Calculated properties

At the r²SCAN level, ZrNiP2 (P4/nmm, tetragonal) shows a phonon energy ħω below which 50% of the resistivity ρ(77 K) arises of 16 meV.
According to PBEsol+SOC, ThRh (Cmcm) has a phonon energy ħω below which 50% of the resistivity ρ(77 K) arises of 8.8 meV.
According to r²SCAN, Mo2RhPt (Pmm2, orthorhombic) has a phonon energy ħω below which 50% of the resistivity ρ(77 K) arises of 20 meV.
At the r²SCAN level, Ti5Ge3N (P63/mcm, hexagonal) shows a phonon energy ħω below which 50% of the resistivity ρ(77 K) arises of 18 meV.